Simulation summary

HSE06@PBE run on lithium tantalate (space group P4/mbm) finished: theoretical VBM–CBM gap = 4.2 eV [observed: LiTaO3 (R3c): band gap 4.7 eV]